DFT results

crystal & system & theory & upward displacement of the Mo atom at 14.81 fs [angstrom] & upward displacement of the Mo atom at 28.15 fs [angstrom] & upward displacement of the Mo atom at 47.8 fs [angstrom] & upward displacement of the Mo atom at 70.25 fs [angstrom] & upward displacement of the Mo atom at 98.32 fs [angstrom] & upward displacement of the Mo atom at 137.62 fs [angstrom] \\
\hline
initially bare Mo(100), then modified (added N: 5.1 per nm²) & recoil ejection of Mo from the surface, kick along the outward normal to the Mo atom, which has 9 Mo-Mo and 2 Mo-N bonds to the surface and lies 0.44 Å below the highest atom, 0.79 nm² cell at 0 K, one trajectory after a recoil of 7.589 eV & r2SCAN molecular dynamics & 0.56 & 1.00 & 1.56 & 2.05 & 2.52 & 3.02 \\